LAK on r2SCAN geometries run on amorphous ternary oxide containing indium and zinc in a mole ratio of 2 to 1, O atom (bonded to 3 In and 1 Zn at 2.09 to 2.33 Å), defect-free quenched configuration #8 (remark: such values missed their lab check; a learned potential made the glass) finished: quadrupole coupling C_Q of ¹⁷O = -2.86 MHz
LAK on r2SCAN geometries run on amorphous In-Ga-Zn-O (In:Ga:Zn = 1:1:2), O atom (bonded to 2 In and 2 Zn; 3.13 Å from the defect) at an O vacancy (charge 0; the missing O was bonded to 1 Ga and 3 Zn; nearest metals Ga at 1.4 Å, Zn at 1.7 Å, Zn at 1.7 Å, Zn at 2.3 Å and Zn at 3.3 Å) (remark: such values missed their lab check; a learned potential made the glass) finished: quadrupole coupling C_Q of ¹⁷O = 1.60 MHz